Computed values

rhombohedral BTO by GGA-PBEsol (remark: the same calculation in r2SCAN+rVV10 missed its lab check; the cell is polar, so this may be a frozen ferroelectric's response) → ε(0) (at 0 K) 55.9
rock-salt quicklime by GGA-PBEsol (remark: this method missed its lab check) → ε(0) (at 0 K) 15.7
K2NiF4-type barium orthostannate by LDA → ε(0) (at 0 K) 18.5